Calculated properties

Calculations on hexagonal WSe<sub>2</sub> in P-6m2 with r²SCAN with independent particles and HSE06's gap, where absorption reaches 1 per μm (remark: by direct transitions alone, 0.53 eV above the indirect gap) yield an absorption onset (α = 1 μm⁻¹) of 2.24 eV.
With r²SCAN, we obtain for ZnGa4ON4 in Cmc21 an atomic volume of 11.5 Å3/atom.
Calculations on BaNbO3 in R-3m with r²SCAN+rVV10 yield a formation energy from the elements of -2.97 eV atom⁻¹.
With r²SCAN, we obtain for monoclinic BaMgSn<sub>2</sub>O<sub>6</sub> in C2/m an atomic volume of 16.1 Å3/atom.